Within r2SCAN-D4//ωB97X-D3(BJ), the reactant complex for gas-phase abstraction from MoCl5 by SiCl3 to give MoCl4 and SiCl4 (triplet) (remark: not checked against measurements) is found to have a relative enthalpy at 298 K (vs. separated reactants) of -10.4 kJ mol⁻¹.